Simulation summary

Compound  Symmetry  System  Method  Remark  Result
Ni₄IrLa₂Sb₃  P4̄m2  neutral Ni antisite on the Sb site (4-fold site), 30-atom supercell, elemental reference states  PET-OMat-S (machine-learned potential)  -  defect formation enthalpy ΔHf 1.30 eV
Ga₄CoCa  Cmcm  substitutional Ge impurity at the Ga site (4-fold site), dopant: Ge, 12.5%  TASK  -  DOS near EF (about ±0.4 eV) 0.391 states/eV per atom
Mn₈Ni₇Hf  Cmmm  middle dopant pair  PBEsol  doubtful: the cells may differ in a second way, such as a distortion that only some of them made, so their differences needn't come from the stated change  DOS near EF (about ±0.4 eV) 0.896 states/eV per atom; spin polarization ratio near the Fermi energy -26.53 %; E_int of the pair (< 0 for attraction) -0.179 eV
Ti₂CN  P3m1  substitutional Sn impurity at the Ti site (site 1 of 6), 1 of 24 replaced  BEEF-vdW  doubtful: it includes the strain energy of another functional's geometry  substitution energy 6.41 eV
Pt₂SnSSe₅  P3m1  neutral Se vacancy (site 2 of 5), supercell size: 36 atoms  LDA  -  calculated E_gap (HOMO-LUMO) 0.000 eV
CuSr₂O₂At  R3̄m  substitutional Co impurity at the Cu site, 1 of 4 replaced  LDA  doubtful  calculated largest spacing between adjacent energy levels near the Fermi level 0.649 eV
Ga₂Pd₂YBa(112̄0) surface  P3̄m1  slab thickness = 4.5 Å  PBEsol  -  workfunction 3.36 eV
SrGeOSe₂(100) surface  P2₁2₁2₁  slab thickness = 7.0 Å  PBEsol  -  ionization energy 5.47 eV